Zr<sub>2</sub>C (space group No. 162) was studied in GGA-PBEsol, where its DOS within ~0.2 eV of E<sub>F</sub> equals 0.995 states/eV per atom. Sc<sub>4</sub>BiTe<sub>4</sub> (space group No. 12) was studied in LDA (remark: doubtful: it includes the strain energy of another functional's geometry), where its enthalpy of formation equals -1.1 eV per atom. Within MACE-MPA-0 (machine-learned potential), V7Rh (space group Im-3m) is found to have an aggregate compressional wave velocity V<sub>P</sub> of 6.290 km/s, a polycrystalline transverse sound velocity of 2.892 km/s and a Debye characteristic temperature from elastic data of 407.9 K. Na<sub>3</sub>BiS<sub>4</sub> (space group No. 217) was studied in LDA, where its electron effective mass m* equals 0.59 mₑ. MnFe<sub>2</sub>Al<sub>3</sub> (space group No. 65) was studied in r²SCAN, where its atomic volume equals 15 Å^3/atom. Within r²SCAN, TiNi (space group Pnma) (on the lattice of TiIr) (remark: doubtful) is found to have an electron-phonon interaction constant lambda of 0.294 and an electronic MFP λ<sub>e</sub> (T = 300 K) of 3.153 nm. Zr3Mo (space group P4/nmm) was studied in LDA (remark: doubtful), where its DOS within ~0.2 eV of E<sub>F</sub> equals 1.469 states/eV per atom. Within HSE, Sc<sub>3</sub>C<sub>2</sub> (space group No. 167) (remark: without LO-TO splitting) is found to have a highest Γ-point phonon frequency of 544 cm^-1. Within PBEsol+D3, Tl<sub>2</sub>SnTe (space group No. 122) is found to have an atomic volume of 37 Å^3/atom. Within r²SCAN, ZrPtGa<sub>2</sub> (space group No. 63) is found to have an atomic volume of 17 Å^3/atom. Within GGA-PBEsol, MgCdTe<sub>2</sub> (space group No. 123) (remark: without LO-TO splitting) is found to have a highest Γ-point phonon frequency of 159 cm^-1. Within HISS, dreyerite (BiVO<sub>4</sub>) (-0.8% biaxial strain in the (001) plane) is found to have a calculated minimum vertical band gap of 4.140 eV.